Simulation summary

crystal	symmetry	functional	formation energy [eV per atom]
HfPtTe4	P2/m	vdW-DF2	-0.49